Task: estimate the PBE+D4 result for trigonal Se.
Answer: structural energy difference relative to the P3121 form 0.00 meV/atom